Simulation summary

- fluorine-functionalized amorphous HfO₂ at a coverage of 6.7 F/nm², HfCl4 adsorbed, 1.19 nm² surface unit cell: rev-vdW-DF2//r²SCAN+rVV10 (remark: not checked against measurements; includes a rearrangement of the surface; one patch of a glass that a learned potential made; the slab has a lower form) non-dissociative adsorption energy (negative if bound) -1.41 eV
- clean TiN(100), reaction Co(CO)3(NO) → O* + C3CoNO3*, 1.16 nm² surface unit cell: optB88-vdW//r²SCAN+rVV10 (remark: r2SCAN+rVV10 missed its lab check on barriers; its electronic state is in doubt; other bonds change too) ETS relative to the separated reactants -1.65 eV
- SiO₂ (amorphous, Si-CH₃ surface density 4.1/nm²), (1-ethyl-1,4-cyclohexadiene)(ethylbenzene)ruthenium adsorbed, 1.45 nm² surface unit cell: ωB97M-V//r²SCAN+rVV10 (remark: not checked against measurements; one patch of a glass that a learned potential made; the slab may have a lower form) non-dissociative adsorption energy (negative if bound) -0.85 eV
- bare ruthenium(0001), reaction RuO4 → RuO4* (between the inhibitors) at a full inhibitor layer of butanoic acid (bound by nPrCOOH → C4H7O2* + ½ H2; 6.3 per nm²), less one molecule per cell,, 1.57 nm² supercell, gas pressure 10 Pa: transition-state theory on r²SCAN+rVV10 (remark: not checked against measurements; from a constrained structure, not a true saddle; the adsorbed precursor is ionized, so this holds only at about one per cell; the inhibitors move aside, over an unknown barrier; the top may be a constrained point on the way into the layer; with estimated vibrations) lg(A/s⁻¹) for the forward reaction of the adsorbed reactant, T = 250 °C 12.1, log10 of the rate constant from the adsorbed state in s⁻¹ at 250 °C 6.4
- bare copper(111), reaction TiBr4 → TiBr3* + Br* at a full inhibitor layer of aniline (bound by aniline → C6H6N* + ½ H2; 5.4 per nm²), 1.48 nm² supercell, gas pressure 10 Pa: transition-state theory on optB88-vdW//r²SCAN+rVV10 (remark: not checked against measurements; a surface atom is drawn up, over an unknown barrier; from a constrained structure, not a true saddle; includes a rearrangement of the surface; the inhibitors move aside, over an unknown barrier; the top may be a constrained point on the way into the layer; the top of the way in, as none of the reaction's own was located; with estimated vibrations) log10(k_−1/s⁻¹) for the reverse step at 400 °C -6.6
- bare tungsten(110), reaction C4H11OSi* → CH3* + C3H8OSi* at a full inhibitor layer of methoxytrimethylsilane (bound by SiMe3(OMe) → SiC4H11O* + ½ H2; 2.7 per nm²), 1.48 nm² surface unit cell: transition-state theory on rev-vdW-DF2//r²SCAN+rVV10 (remark: r2SCAN+rVV10 missed its lab check on layers' densities and losses; other bonds change too; some of the layer's molecules broke further as it was packed; the products may lie far above their lowest places; with estimated vibrations) log10 of the site-normalised net rate (s⁻¹) at 150 °C, parallel reactions not considered 1.4, log10 of the site-normalised net rate (s⁻¹) at 250 °C, parallel reactions not considered 3.6, log10 of the site-normalised net rate (s⁻¹) at 350 °C, parallel reactions not considered 5.1, log10 of the site-normalised net rate (s⁻¹) at 450 °C, parallel reactions not considered 6.2